Q: What does DFT (r2SCAN) give for AgScSi₂O₆ (space group C2/c, monoclinic)?
A: The root-mean-square displacement of silicon atoms along a at 298 K is 0.064 angstrom, the b-axis RMS displacement of Si at 298 K is 0.074 angstrom, the √⟨u_c²⟩ of Si at 298 K is 0.064 angstrom, the root-mean-square displacement of oxygen atoms along a at 298 K is 0.083 angstrom, the b-axis RMS displacement of O at 298 K is 0.094 angstrom and the √⟨u_c²⟩ of O at 298 K is 0.087 angstrom.

Q: What does HSE06 + SOC give for electron carriers in HgC₄N₂H₄Cl₂ (space group C2/m, monoclinic)?
A: The Seebeck coefficient at 900 K and a carrier concentration of 1e+18 cm⁻³ is -703 uV/K, the Seebeck coefficient at 900 K and a carrier concentration of 1e+19 cm⁻³ is -505 uV/K, the Seebeck coefficient at 900 K and a carrier concentration of 1e+20 cm⁻³ is -308 uV/K and the Seebeck coefficient at 900 K and a carrier concentration of 1e+21 cm⁻³ is -125 uV/K.